Calculated properties

DFT-PBEsol gives a neutral nitrogen vacancy defect (next to 3 Al and 1 Ga) in InGaAl2N4 (Pm, #6) (32-atom supercell, elemental reference states) a defect formation enthalpy ΔHf of 5.21 eV. DFT-PBE gives a neutral copper vacancy defect in Ti2CuAl (Pmmm, #47) (32-atom supercell, elemental reference states) (remark: doubtful: it includes the strain energy of another functional's geometry) a defect formation enthalpy ΔHf of 1.95 eV. RPBE gives a neutral F interstitial in GaAl5PAs5 (Pm) (24-atom cell, from the pure elements) (remark: doubtful: it includes the strain energy of another functional's geometry) a defect formation enthalpy ΔHf of -1.83 eV. DFT-PBEsol predicts that a neutral calcium vacancy defect in hR3-CaSi2 (48-atom supercell, Si-rich conditions) has a defect formation enthalpy ΔHf of 1.38 eV.